Simulation summary

Sc2Pt3Si2(010) in Pbam, 13.1-Å-thick slab / PET-MAD-S 1.6 (machine-learned potential) / surface energy σ: 1.88 J m-2
CaZn2Sb2(10-11) in P-3m1, 3.5-Å-thick slab / r²SCAN (remark: doubtful: it includes the strain energy of another functional's geometry) / surface energy σ: 0.44 J m-2
Ti2SiGe in C2/m, (010) surface, 5.4 Å film / r²SCAN / surface energy σ: 1.71 J m-2
B2 ScAg(110) in Pm-3m, 14.4-Å-thick slab / PBEsol / surface energy σ: 1.29 J m-2
TiGaSb(100) in Fdd2, 6.6-Å-thick slab / PBE (remark: doubtful: it includes the strain energy of another functional's geometry) / surface energy σ: 1.14 J m-2
rock-salt ZrC in Fm-3m, (001) surface, 14.1 Å film / PBEsol (remark: doubtful: it includes the strain energy of another functional's geometry) / surface energy σ: 1.83 J m-2; vs experiment: ZrC (Fm-3m): mean surface energy = 0.9 J/m²
NbTaSi2(010) in Amm2, 8.2-Å-thick slab / PBE / surface energy σ: 2.09 J m-2
CoCu2(100) in C2/m, 6.1-Å-thick slab / r²SCAN (remark: doubtful: it includes the strain energy of another functional's geometry) / surface energy σ: 2.17 J m-2
Li2VO2F in C2/m, (100) surface, 8.8 Å film / PBEsol / surface energy σ: 2.00 J m-2
TiTaSiGe in Pmn21, (100) surface, 5.2 Å film / revPBE (remark: doubtful: it includes the strain energy of another functional's geometry) / surface energy σ: 1.49 J m-2
Pt2GeSi(010) in P2_1/m, 5.5-Å-thick slab / PBEsol / surface energy σ: 1.53 J m-2
Li2Mg in Cmcm, (100) surface, 7.3 Å film / PBE / surface energy σ: 0.60 J m-2
GeSiC2(11-20) in R3m, 4.8-Å-thick slab / PET-OMAD-S (machine-learned potential) / surface energy σ: 1.98 J m-2
CoCuAl(11-20) in P3m1, 4.0-Å-thick slab / EAM (force field) / surface energy σ: 1.70 J m-2
InGa2PSb2(010) in Imm2, 6.4-Å-thick slab / PBEsol / surface energy σ: 0.62 J m-2
CrB-type niobium monoboride(001), 4.7-Å-thick slab / r²SCAN / surface energy σ: 3.37 J m-2
LiCu2P2 in I4/mmm, (100) surface, 7.8 Å film / SevenNet-l3i5 (machine-learned potential) / surface energy σ: 0.60 J m-2
Ta2O5 in Cmmm, (010) surface, 19.5 Å film / r²SCAN+rVV10 (remark: doubtful: it includes the strain energy of another functional's geometry) / surface energy σ: 0.96 J m-2
ScIn2N3(100) in Cmc2_1, 16.0-Å-thick slab / PBE / surface energy σ: 1.28 J m-2
RuNiAl2(110) in P4/mmm, 12.6-Å-thick slab / r²SCAN / surface energy σ: 2.15 J m-2
GeSiO4(010) in Cmmm, 15.3-Å-thick slab / PBEsol / surface energy σ: 1.15 J m-2
TiNbMo2(010) in Imm2, 4.5-Å-thick slab / PBE / surface energy σ: 2.36 J m-2
MnP-type palladium monosilicide(010) in Pnma, 3.4-Å-thick slab / SevenNet-l3i5 (machine-learned potential) / surface energy σ: 1.08 J m-2
rutile (titanium dioxide), (110) surface, 9.7-Å-thick slab / MACE-MPA-0+D3(BJ) (machine-learned potential) / surface energy σ: 0.98 J m-2; vs experiment: TiO2 (rutile, P42/mnm): mean surface energy = 2.2 J/m² (surface enthalpy)